Simulation summary

In2AlAs3 (space group P3m1) by GGA-PBEsol -> c33 115.3 GPa, c44 26.41 GPa, ν_VRH 0.287, H_V (empirical estimate) 4.554 GPa, isotropic aggregate V_P 4.470 km/s, transverse wave speed c_T in a polycrystalline solid 2.442 km/s
NaCdC12 (space group P6/mmm, No. 191) by GFN1-xTB (tight binding) -> c33 29.83 GPa, c44 2.02 GPa
S (space group P3121, No. 152) by r²SCAN -> c33 120.7 GPa, c44 5.18 GPa, ν_VRH 0.274 [expt.: S (amorphous, glassy): Poisson's ratio 0.379 (273 K)]
ordered SnCdSe1.5Te0.5 (space group P4/mmm, No. 123) by DFT-LDA -> c33 134.9 GPa, c44 19.26 GPa, ν_VRH 0.292, isotropic aggregate V_P 3.880 km/s, transverse wave speed c_T in a polycrystalline solid 2.104 km/s, elastic Debye temperature θ_D 239.4 K
ordered NaBeAs0.5Sb0.5 (space group P-6m2, No. 187) by DFT-LDA (remark: doubtful) -> c33 50.68 GPa, c44 21.44 GPa, ν_VRH 0.210, isotropic aggregate V_P 5.024 km/s, transverse wave speed c_T in a polycrystalline solid 3.046 km/s, elastic Debye temperature θ_D 373.2 K
CaAl2Si2-type BaCd2As2 (space group P-3m1, No. 164) by r²SCAN -> c33 87.86 GPa, c44 26.18 GPa, ν_VRH 0.255, isotropic aggregate V_P 3.843 km/s, transverse wave speed c_T in a polycrystalline solid 2.205 km/s, elastic Debye temperature θ_D 240.8 K
ordered In0.5Al0.5P (space group P-4m2, No. 115) by rVV10 -> c33 101.6 GPa, c44 48.88 GPa
CuGaTi2O6 (space group R3) by GGA-PBE -> c33 245.8 GPa, c44 40.26 GPa, ν_VRH 0.345, isotropic aggregate V_P 6.904 km/s, transverse wave speed c_T in a polycrystalline solid 3.355 km/s, elastic Debye temperature θ_D 512.9 K
AlBAs2 (space group P-4m2, No. 115) by GGA-PBE -> c33 178.7 GPa, c44 72.27 GPa, ν_VRH 0.220, H_V (empirical estimate) 9.251 GPa, isotropic aggregate V_P 6.371 km/s, transverse wave speed c_T in a polycrystalline solid 3.818 km/s
ordered In0.5Al0.5N (space group P3m1, No. 156) by r²SCAN -> c33 329.6 GPa, c44 62.85 GPa
tetragonal ZrO2 by GGA-PBEsol -> c33 311.6 GPa, c44 34.26 GPa, ν_VRH 0.322, isotropic aggregate V_P 6.906 km/s, transverse wave speed c_T in a polycrystalline solid 3.538 km/s, elastic Debye temperature θ_D 528.9 K [expt.: Poisson's ratio 0.31 (tetragonal, TZP ceramic); ZrO2 (phase not stated): longitudinal speed of sound 7020 m/s, or 7.02 km/s (ceramic, sample density 5.70 g/cm3), transverse speed of sound 3660 m/s (ceramic, sample density 5.70 g/cm3)]
NiZrP2 (space group P4/nmm, No. 129) by GGA-PBE -> c33 245.1 GPa, c44 80.85 GPa, ν_VRH 0.279, isotropic aggregate V_P 6.568 km/s, transverse wave speed c_T in a polycrystalline solid 3.634 km/s, elastic Debye temperature θ_D 493.1 K